Calculated properties

compound & space group & case & method & remark & result \\
\hline
ordered MnGa0.5Al0.5 & Pmmm, #47 & (110) surface plane, 6.5 Å film & PBE & - & workfunction 4.55 eV \\
pyrite-type CuSe2 & - & neutral vacant Se site, 24-atom cell, Se-rich & PBEsol & - & ΔEf 0.98 eV \\
Nb2WVO8 & P2/m, #10 & - & LDA & - & computed energy gap 0.00 eV \\
TiSTe & - & neutral Ti vacancy in a sheet, under +1% of biaxial strain in its plane, 36-atom cell & PBE & - & height difference Δz between the highest and lowest atoms 3.122 Å; average outward relaxation of the first-neighbor shell around the defect 0.084 Å; maximum displacement of a host atom from its unrelaxed position 0.156 Å \\
monoclinic ZrO2 & P21/c, #14 & (001) surface plane, 10.6 Å film & PBEsol & doubtful: a label or description may not fit the structure that was computed & ionization energy 7.17 eV \\
In2SbCl & P-6m2, #187 & two-dimensional structure, 1 layer & LDA & doubtful & electron affinity 3.84 eV \\
HfZr3Se8 & P-3m1 & - & PBE+D3(BJ) & - & arithmetic mean of the Voigt and Reuss shear moduli 26.97 GPa; Young's modulus E in the Hill approximation 64.62 GPa; elastic stiffness coefficient c11 115.4 GPa; elastic stiffness coefficient c12 23.03 GPa; elastic stiffness coefficient c13 8.25 GPa; elastic stiffness coefficient c33 46.45 GPa \\
Al4TaNb3O16 & Immm, #71 & - & PBEsol & - & direction-averaged hole mass mh (harmonic mean) 1.640 mₑ; ΔE_mix vs. Cmmm AlNbO4 and Cmmm AlTaO4 0.045 meV atom⁻¹ \\
Lu4S5O & C2, #5 & (100) surface plane, 9.8 Å film & PBEsol & - & ionization energy 5.63 eV \\
PbICl & - & two-dimensional structure & PBE & doubtful & electron affinity 3.83 eV \\
Nb2GeSe & Imm2, #44 & (100) surface plane, 5.2 Å film & PBE & - & density of states within about 0.2 eV of the Fermi energy 1.122 states/eV per atom \\
Zn3SnTe4 & Pm-3m & - & PBEsol & doubtful: the cell and its end members may not have kept one structure & ΔE_mix vs. Fm-3m SnTe and Fm-3m ZnTe 28.81 meV atom⁻¹ \\